DFT results

LiCu4BiO4 [C2], -1% biaxial strain in the (001) plane
functional: MACE-MPA-0 (machine-learned potential)
total energy per atom referenced to zero strain: 0.492 meV/atom
average in-plane stress (σxx + σyy)/2 (tensile > 0): -0.565 GPa

Na3BrI2 [No. 164], +3% biaxial strain in (0001), no Poisson relaxation
functional: DFT (PBEsol)
total energy per atom referenced to zero strain: 6.570 meV/atom
average in-plane stress (σxx + σyy)/2 (tensile > 0): 1.087 GPa

In2PAs [No. 115], +1% uniaxial strain parallel to [001]
functional: DFT-LDA
total energy per atom referenced to zero strain: 0.436 meV/atom
uniaxial stress (tension positive): 0.541 GPa

Zr2TaMoC4 [C2/m], -1.5% biaxial strain in the (100) plane
functional: PET-OMat-S (machine-learned potential)
total energy per atom referenced to zero strain: 8.900 meV/atom
average in-plane stress (σxx + σyy)/2 (tensile > 0): -8.299 GPa

InGaSSe [No. 187], +2% equibiaxial strain in (0001)
functional: PET-MAD-S 1.6+D3(BJ) (machine-learned potential)
total energy per atom referenced to zero strain: 6.398 meV/atom
average in-plane stress (σxx + σyy)/2 (tensile > 0): 1.983 GPa

SnGeSeTe [No. 26], +1% equibiaxial strain in (100)
functional: rev-vdW-DF2
total energy per atom referenced to zero strain: 0.652 meV/atom
average in-plane stress (σxx + σyy)/2 (tensile > 0): 0.448 GPa

CaSO4 [F-43m], +2% uniaxial strain along [111]
functional: PBEsol+D3(BJ)
total energy per atom referenced to zero strain: 0.568 meV/atom
uniaxial stress (tension positive): 0.374 GPa

GeC5Si2 [No. 8], +1% uniaxial strain parallel to [100]
functional: GFN1-xTB (tight binding)
total energy per atom referenced to zero strain: 1.445 meV/atom
uniaxial stress (tension positive): 4.688 GPa